Ta2Pt4Ni3, (001)-cut slab, about 8 Å thick, orientation given in the ordered crystal's axes, with copper in place of the outermost nickel / v2-sregTM / DOS within ~0.2 eV of E_F 0.796 states/eV per atom
RbLiTe (space group P4/nmm), neutral Te vacancy, 48-atom cell, from the pure elements / MACE-MPA-0 (machine-learned potential) / formation energy E_f 3.64 eV
Sr2CoOsO6(1 0 0) slab (space group I4/m), 5.5 Å thick film / r2SCAN+rVV10 / magnetization M 0.50 μB/atom
Sr3Pd3GaSn2 (space group Amm2) / DFT (LDA) (remark: doubtful: it includes the strain energy of another functional's geometry) / SrPdGa–SrPdSn mixing energy (P-62m endmembers as reference) 6.023 meV per atom
Ti3Cu2O (space group P4_132), Mn(Cu) center, substitution level 1/8 / DFT-r2SCAN (remark: doubtful: the cells may be in different spin or electronic states, so their differences needn't come from the stated change) / ΔE_sub -0.14 eV
Mn2FePtNi8 (space group Cm) / r2SCAN+rVV10 / magnetization M 1.36 μB/atom
Hf5TiC6 (space group P4/mmm) / DFT-r2SCAN / unit-cell edge length a 3.255 angstrom / c-axis lattice parameter 13.75 angstrom
ordered Hf0.5Zr0.5Cu3 (space group Pmm2), V(Cu)× center (site 4 of 4), supercell of 32 atoms / DFT-r2SCAN / avg. 1NN radial relaxation around the defect (+ outward, − inward) -0.025 angstrom / displacement d_max of the most displaced host atom 0.298 angstrom
FeCoSi (space group P-62m), (10-10) surface, 5.1 Å film / DFT-PBEsol / WF 4.64 eV
Ta6Ir5Ru3Al2 (space group I4mm) / DFT-r2SCAN / theoretical band gap 0.00 eV
PtSiGe (space group P4/mmm) / DFT-PBEsol / DOS within ~0.4 eV of E_F 0.357 states/eV per atom
Ca2Rh4InSb3 (space group C222), Bi(Sb) center (4-fold site), substitution level 1/9 / DFT-r2SCAN / ΔE_sub 0.84 eV
LuCo2Ge2 (space group I4/mmm), (100) surface, 5.8 Å film / DFT (LDA) / DOS within ~0.2 eV of E_F 0.873 states/eV per atom
ZrSn3S4Se4 (space group Cm), Al(Sn) center (next to 2 S and 4 Se), substitution level 1/6 / DFT-r2SCAN / unit-cell edge length a 13.10 angstrom / lattice parameter b 7.395 angstrom / c-axis lattice parameter 7.582 angstrom / average nearest-neighbor distance at the 6-coordinate dopant site 2.554 angstrom / change in average atomic volume -2.378 %
BaSrGa4O8 (space group P-31m) / DFT-r2SCAN / theoretical largest spacing between adjacent energy levels near the Fermi level 3.491 eV / theoretical E_gap (HOMO-LUMO) 3.491 eV
Ca2Mg6Y (space group P6/mmm), V(Mg)× center, supercell of 27 atoms / DFT-r2SCAN / avg. 1NN radial relaxation around the defect (+ outward, − inward) 0.003 angstrom / displacement d_max of the most displaced host atom 0.093 angstrom